DFT results

Cl diffusion along the Σ7(321)[-111] STGB in fcc Rh by RPBE (remark: the same calculation in r2SCAN missed its lab check) -> activation energy including any defect formation (along [-111]) 1.58 eV, activation energy including any defect formation (along [1-45]) 1.71 eV, activation energy in the easiest direction minus the bulk's -1.02 eV, activation energy in the easiest direction minus the bulk's, plus the segregation energy -2.47 eV
Co diffusion along the (10-12)[1-210] symmetric tilt grain boundary in hcp Ru by RPBE (remark: the same calculation in r2SCAN missed its lab check) -> activation energy including any defect formation (along [1-210]) 3.64 eV, activation energy including any defect formation (along [10-1-1]) 3.87 eV